Computed values

We ran r2SCAN meta-GGA on an O atom (bonded to 2 In and 2 Zn; 2.73 Å from the defect) at interstitial H (charge -1; as H on metal; nearest metals Zn at 1.6 Å, Zn at 1.8 Å, Ga at 3.0 Å, Zn at 3.4 Å and Zn at 3.4 Å) in a-InGaZnO$_4$ model prepared by cooling at 3 K/ps (remark: not checked against measurements; a learned potential made the glass; usually not the lowest form at this charge; includes a lasting rearrangement of the glass; without the cell's charged background, about 0.2 eV higher per unit of positive charge; with the core hole its sign may differ) and found that its initial-state O 1s binding-energy shift (relative to its element's mean in the defect-free film) is -0.65 eV and its initial-state O 1s binding-energy shift (relative to the same atom without the defect) is -0.18 eV.